Simulation summary

Formula & Symmetry & Theory & Lowest ω$_{opt}$(Γ) (< 0 if imaginary) [cm⁻¹] \\
\hline
lithium cadmium chloride LiCdCl$_3$ & Pm-3m, No. 221 & DFT-PBEsol & -184.3 \\
SrGeF6 & Fm-3m & BEEF-vdW & -35.05 \\